{"formula": "AlB2N3", "sg": "P63/mcm, #193", "case": "two-dimensional crystal, 2 layers thick", "xc": "HSE06", "computed energy gap [eV]": 4.7}
{"formula": "Sr2ScSbO6", "case": "(010) thin film, thickness ≈ 11 Å, Se substituted for the outermost O", "xc": "GGA-PBEsol", "computed energy gap [eV]": 0.6}
{"formula": "BeNa2SiSe4", "sg": "I-4, #82", "xc": "GW (G0W0@r2SCAN)", "computed energy gap [eV]": 4.3}
{"formula": "ordered PtS0.5Te1.5", "sg": "C2/m, #12", "case": "two-dimensional crystal, 1L", "xc": "HSE06+D3(BJ)", "computed energy gap [eV]": 0.8}